cubic ScNiCuAl in F$\bar{4}$3m was studied in r²SCAN, where its density equals 5.722 g/cm³, its mean distance to the nearest neighbour equals 2.635 Å, its lattice constant a equals 6.086 Å and its mean distance from the Sc site to its 8 nearest neighbours equals 2.635 Å.